First-principles data

formula  symmetry  system  functional  remark  result
a free-standing (111) film of 3 cation layers cut from polar orthorhombic (Pca21) HfO2  -  polar axis c, 1×2 cell, with 1 × (O²⁻ added on the positive face and O²⁻ taken off on the negative face) per 90 Å² cell  r2SCAN+rVV10  not checked against measurements  d_1,2 (cation layers numbered from the P+ surface) 2.956 Å; d_2,3 (cation layers numbered from the P+ surface) 2.931 Å
zinc-blende AlAs  F-43m  O on As's site next to interstitial H, charge 0, Cs symmetry, local vibrational mode: the 9th highest of 10 found about its light atoms, in a phonon gap  r²SCAN  further local modes may be missing  fractional contribution of a nearby arsenic atom to the kinetic energy of the mode (3rd highest of 3 such contributions) 0.03
amorphous InGaZnO4 quenched at 270 K/ps  -  O atom (bonded to 1 In, 1 Ga and 1 Zn; 2.85 Å from the defect) at an O vacancy holding one H (charge +1; as H on metal; the missing O was bonded to 1 In, 1 Ga and 2 Zn; nearest metals Ga at 1.9 Å, Zn at 2.4 Å, Zn at 2.5 Å, In at 2.8 Å and Ga at 3.3 Å)  LAK on r2SCAN geometries  such values missed their lab check; a learned potential made the glass  C_Q(¹⁷O) 4.70 MHz
interstitial H near the interface of amorphous ZrO2 on amorphous Al2O3  -  1.7 Å into the amorphous Al2O3 from interface 1, bonded to 1 O at charge +1, bonded to 1 Al at charge -1, Fermi level at the VBM of amorphous ZrO2, against H2 molecules  HSE06  one site in one model; the H stays a proton, with its electrons on the stack's own atoms; not checked against measurements  E_f (q = 0) 1.36 eV
NbOI2-type monolayer of NbOBr2 in its polar form  -  doped by two symmetric gates, carriers at 300 K, atoms held fixed  PBEsol  not checked against measurements; rough if the carriers fill a light pocket  EF − EV at p = 10×10¹³ cm⁻² -2 meV; EF − EV at p = 3×10¹³ cm⁻² 37 meV; EF − EV at p = 1×10¹³ cm⁻² 68 meV; Fermi level relative to the conduction band minimum at an electron density of 1×10¹³ cm⁻² 18 meV; Fermi level relative to the conduction band minimum at an electron density of 3×10¹³ cm⁻² 76 meV
bare W(110) slab  -  reaction [C3H7O]* + Hf(NMe2)4 → NMe2* + [C3H7O]Hf(NMe2)3 (Hf(NMe2)4 = tetrakis(dimethylamido)hafnium) at a full inhibitor layer of isopropanol (bound by iPrOH → C3H7O* + ½ H2; 4.0 per nm²), less one molecule per cell,, surface cell area 1.48 nm², p = 10 Pa  transition-state theory on rev-vdW-DF2//r2SCAN+rVV10  not checked against measurements; from a constrained structure, not a true saddle; with estimated vibrations  log10[k(250 °C)/s⁻¹] for the adsorbed precursor state reacting -4.9
RuAl(110) (clean surface)  -  surface Ru atom (bonded to H, 6 Al and 4 Ru; level with the adsorbate-free surface's top heavy atom) beside reacted SiMe3(NHSiMe3) (split into C5H16NSi2 (on Ru) and CH3 (on Ru)), adsorbed at an areal density of 1.00/nm²  PBEsol ΔSCF on r2SCAN+rVV10 geometries  its lab check passed, but had no case like this; other products may be lower  Ru 3d5/2 relative binding energy (substrate line set to zero) -0.14 eV
reaction Ni(CH2CHCH2)2(g) + 3 Al(CH3)3(g) → NiAl3(s) + 15/2 C2H2(g) + 11 H2(g)  -  -  ωB97M(2) with measured sublimation enthalpies and rev-vdW-DF2's formation energy of the solid  the same calculation in ωB97M-V missed its lab check  reaction enthalpy ΔH at T = 298 K 17.93 eV